NH3-assisted hydrolysis of the Si–N bond in the silicon nitride cluster model Si(OH)3-NHSi(OH)3 in aqueous solution, 3 further explicit waters, etchant at 1 mol/L, associative path | ωB97M-V/SMD//B3LYP-D4 (remark: this method missed its lab check; ωB97M-V's Si-N barriers are far below those from measured etch rates) | gas-phase electronic contribution to ΔG‡ at 25 °C -31.3 kJ mol⁻¹ | implicit solvation contribution to the free energy barrier at 25 °C 14.3 kJ mol⁻¹ | zero-point vibrational energy (ZPVE) contribution to the Gibbs energy of activation at 25 °C 12.9 kJ mol⁻¹ | thermal enthalpy contribution to the Gibbs free energy of activation at 25 °C -6.6 kJ mol⁻¹ | activation entropy term −TΔS‡ at 25 °C 70.7 kJ mol⁻¹
Ag(111) (clean surface), ordered monolayer of the thiol C11H24OS (R-SH → RS* + ½ H2, R = 11-hydroxyundecyl), 3.97 molecules per nm², 2 per cell | optB88-vdW on rev-vdW-DF2 geometries (remark: not checked against measurements; noisy by about 0.05 eV) | work function Φ of the uncoated substrate 4.81 eV
Ti2AlC (space group P63/mmc), Cd migration by the vacancy mechanism, on Al's site, paired with a vacancy of Al | DFT-r2SCAN (remark: this method missed its lab check; diffusion in real samples may be far faster) | activation energy for diffusion including the vacancy formation energy relative to bulk aluminum 3.78 eV
WOCl3 adsorbed on (112)-oriented, Si-terminated tetragonal WSi2 after prior adsorption of 12.1 O atoms/nm², 1.24 nm² cell | RPBE//rev-vdW-DF2 (remark: the same calculation in rev-vdW-DF2 missed its lab check on clean surfaces; the surface itself rearranges; the layer rearranges into a higher form than its reference, and a lower one may exist; an adsorbed state may be short-lived; may include a further rebuilding of the surface) | adsorption energy E_ads (negative = bound) 1.30 eV | weakening of adsorption relative to the clean surface (positive if weaker) 2.69 eV
amorphous indium gallium zinc oxide with an atomic ratio of In:Ga:Zn = 3:1:1, O atom (bonded to 3 In; 3.59 Å from the defect) at an O vacancy holding one H (charge +1; as H on metal; the missing O was bonded to 2 In, 1 Ga and 1 Zn; nearest metals Ga at 1.8 Å, Zn at 2.3 Å, In at 2.6 Å, In at 2.9 Å and In at 3.1 Å) | LAK on r²SCAN geometries (remark: such values missed their lab check; a learned potential made the glass) | ¹⁷O quadrupolar coupling constant C_Q 3.88 MHz
Ga vacancy with added 2 H near the interface of pseudomorphic Al0.25Ga0.75N on GaN(0001), 4.2 Å into the Al0.25Ga0.75N from interface 1, the Ga face, (0001), of GaN against Al0.25Ga0.75N | DFT-HSE06 (remark: one site in one model; shallow levels aren't counted; a broken-symmetry spin state) | equilibrium trap charge state with the Fermi level at Ev of GaN 1 e | stable charge state at the CBM of GaN -1 e
amorphous In-Zn oxide (In:Zn = 1:2), O atom (bonded to 2 In and 2 Zn; 3.72 Å from the defect) at an O vacancy holding one H (charge -1; as H on metal; the missing O was bonded to 4 Zn; nearest metals Zn at 1.6 Å, Zn at 1.6 Å, Zn at 1.8 Å, Zn at 2.1 Å and Zn at 3.3 Å) | LAK on r²SCAN geometries (remark: such values missed their lab check; a learned potential made the glass; it may ionize in a larger cell; metals trap two of the electrons, and in HSE06 such forms are almost never as stable as charge +1) | ¹⁷O quadrupolar coupling constant C_Q -1.31 MHz
thermal ALD of TiN on N/Ti-terminated TiN(100) from Ti(N(CH3)2)3Cp, then (CH3)2NNH2, doses: 10 Pa for 2 s then 100 Pa for 10 s, with 5 s purges | a mean-field microkinetic model on optB88-vdW//rev-vdW-DF2 (worse than guessing on published processes) (remark: this model missed its lab check; the model lacks some of a nitride's states, so a lack of growth may be false; growth from the precursor alone may be false; the model has no sink for the precursor's carbon, so any that stays limits growth; unlimited, CVD-like growth from an endless supply of gas, with solid TiC favoured) | net N GPC at 400 °C 1.4 atoms/nm² | net Ti GPC at 400 °C 1.4 atoms/nm²